DFT results

Q: What does the Bethe-Salpeter equation for an X-ray absorption spectrum (on r2SCAN's bands) give for Li<sub>2</sub>OS<sub>2</sub>Si (space group Cmc2<sub>1</sub>)?
A: The cross-section at the first peak of the S K edge by the Bethe-Salpeter equation is 0.17 Mb.

Q: What does r2SCAN meta-GGA give for CuGe<sub>2</sub>La (space group Cmcm)?
A: The net moment is 0.00 μB/atom.